Computed values

With DFT (LDA), we obtain for a neutral missing S atom (VS) in In2SiS (R3m) (28-atom supercell) a mean outward displacement of first-shell atoms from the defect site of -0.544 angstrom and a maximum change in position of a host atom of 1.204 angstrom.